- Al2Mo3Ti3 (R32, no. 155), (10-10) slab, 8.1 Å thin film: PBEsol work function 4.05 eV